[r2SCAN+rVV10] TiN(111) with a full monolayer of O at the next-layer N lattice sites and 1/3 ML H bonded to O, inhibitor layer of bis(dimethylamino)dimethylsilane (bound by SiMe2(NMe2)2 + H* → SiC4H12N* + C2H7N), 1.62 nm² cell, 0.6 molecules per nm² (remark: sensitive to the site; some protons have moved; this layer may not form): mean Si-O bond length to the surface = 1.65 Å, average Bader partial charge of the largest surface-bound fragment of a molecule = 1.70 e, μ_cell(inhibited) − μ_cell(uninhibited), positive for the positive end outward = 0.32 e Å
[r2SCAN+rVV10] amorphous HfO2 with 6.7 OH/nm², full inhibitor layer of trimethoxy(propyl)silane (bound by Si(nPr)(OMe)3 + H* → SiC5H13O2* + CH4O), 1.19 nm² cell, 2.5 molecules per nm² (remark: one patch of a glass that a learned potential made): mean Si-O bond length to the surface = 1.61 Å, mean O-Hf bond length to the surface = 2.52 Å, average Bader partial charge of the largest surface-bound fragment of a molecule = 0.82 e, μ_cell(inhibited) − μ_cell(uninhibited), positive for the positive end outward = 0.37 e Å
[r2SCAN+rVV10] model SiOCH: methylated a-SiO2, 2.8 Si-CH3 nm⁻², 1.4 OH nm⁻², full inhibitor layer of butyl(dimethylamino)dimethylsilane (bound by SiMe2(nBu)(NMe2) + H* → SiC6H15* + C2H7N), 1.45 nm² cell, 0.7 molecules per nm² (remark: another form might fill its gaps; one patch of a glass that a learned potential made; the slab may have a lower form): mean Si-O bond length to the surface = 1.65 Å, average Bader partial charge of the largest surface-bound fragment of a molecule = 0.88 e, μ_cell(inhibited) − μ_cell(uninhibited), positive for the positive end outward = 0.13 e Å
[r2SCAN+rVV10] β-Si3N4(0001) surface with OH and NH densities of 6.0 and 6.0 nm⁻², respectively, inhibitor layer of (dimethylamino)trimethylsilane (bound by SiMe3(NMe2) + H* → SiC3H9* + C2H7N), 1.50 nm² cell, 0.7 molecules per nm² (remark: the slab has a lower form): mean Si-O bond length to the surface = 1.67 Å, average Bader partial charge of the largest surface-bound fragment of a molecule = 0.88 e, μ_cell(inhibited) − μ_cell(uninhibited), positive for the positive end outward = 0.37 e Å